PBEsol on HSE06 geometries run on monoclinic hafnium(IV) oxide, pair made of an interstitial lithium atom and a substitutional silicon impurity at the hafnium site, charge 0, spin 1/2, about C1 symmetry, nucleus: O with 1 Li at 1.90 Å and 3 Hf at 2.12 to 2.21 Å, 2.73 Å from the atom with the most spin (remark: this charge is never the stable one) finished: Fermi contact hyperfine coupling a_iso of ¹⁷O = -17.2 MHz, anisotropic ¹⁷O hyperfine coupling constant b (A∥ = a + 2b) = -4.21 MHz, nuclear quadrupole coupling constant of ¹⁷O = 0.84 MHz, N↑ − N↓ in the atom's Voronoi cell = 0.034 electrons
DD-PBE0 on HSE06 geometries run on sapphire (aluminum(III) oxide), pair made of a substitutional fluorine impurity at the oxygen site and a substitutional calcium impurity at the aluminum site, charge +1, spin 1/2, about C1 symmetry, nucleus: O with 3 Al at 1.86 to 1.95 Å, 1 O at 2.12 Å and 1 Ca at 2.13 Å, 2.12 Å from the atom with the most spin finished: Fermi contact hyperfine coupling a_iso of ¹⁷O = -75.9 MHz, anisotropic ¹⁷O hyperfine coupling constant b (A∥ = a + 2b) = -73.1 MHz, nuclear quadrupole coupling constant of ¹⁷O = -6.85 MHz, N↑ − N↓ in the atom's Voronoi cell = 0.434 electrons
r2SCAN on HSE06 geometries run on monoclinic zirconium(IV) oxide in P21/c, monoclinic, pair made of a substitutional nitrogen impurity at the oxygen site and a substitutional fluorine impurity at the oxygen site, charge -1, spin 1/2, on the O site with 4 Zr at a mean 2.21 Å and the O site with 3 Zr at a mean 2.09 Å, about C1 symmetry, nucleus: O with 4 Zr at 2.14 to 2.30 Å, 2.14 Å from the atom with the most spin (remark: in a test radical the isotropic part was over 25% off the all-electron value) finished: Fermi contact hyperfine coupling a_iso of ¹⁷O = -3.91 MHz, anisotropic ¹⁷O hyperfine coupling constant b (A∥ = a + 2b) = -6.01 MHz
HSE run on β-Ga2O3 in C2/m, Mg on Ga's site next to interstitial Ga, charge +1, spin 1/2, on the Ga site with 6 O at a mean 2.00 Å, about C1 symmetry, nucleus: O with 2 Ga at 1.82 Å and 1 Mg at 2.05 Å, 2.92 Å from the atom with the most spin (remark: this charge is never the stable one) finished: Fermi contact hyperfine coupling a_iso of ¹⁷O = -78.5 MHz, anisotropic ¹⁷O hyperfine coupling constant b (A∥ = a + 2b) = -14.4 MHz, nuclear quadrupole coupling constant of ¹⁷O = 4.84 MHz, EFG asymmetry parameter η = 0.41, N↑ − N↓ in the atom's Voronoi cell = 0.092 electrons, s-orbital spin population in the atom's PAW sphere = 0.009 electrons
PBEsol on HSE06 geometries run on alpha-quartz silicon(IV) oxide, pair made of a substitutional sulfur impurity at the oxygen site and a substitutional gallium impurity at the silicon site, charge 0, spin 1/2, about C1 symmetry, nucleus: O with 2 Si at 1.62 Å, 3.35 Å from the atom with the most spin finished: Fermi contact hyperfine coupling a_iso of ¹⁷O = -4.44 MHz, anisotropic ¹⁷O hyperfine coupling constant b (A∥ = a + 2b) = -1.77 MHz, nuclear quadrupole coupling constant of ¹⁷O = -5.05 MHz, N↑ − N↓ in the atom's Voronoi cell = 0.014 electrons
DD-PBE0 on HSE06 geometries run on HfZrO4 in Pc, Sc on Hf's site next to interstitial H, polar orthorhombic phase, Hf and Zr in alternate (001) planes, charge -1, spin 1/2, about C1 symmetry, nucleus: O with 1 H at 1.00 Å, 1 Sc at 2.16 Å, 1 Zr at 2.24 Å and 1 Hf at 2.28 Å, 3.42 Å from the atom with the most spin (remark: this charge is never the stable one) finished: Fermi contact hyperfine coupling a_iso of ¹⁷O = -75.4 MHz, anisotropic ¹⁷O hyperfine coupling constant b (A∥ = a + 2b) = -9.87 MHz, nuclear quadrupole coupling constant of ¹⁷O = -6.17 MHz, N↑ − N↓ in the atom's Voronoi cell = 0.061 electrons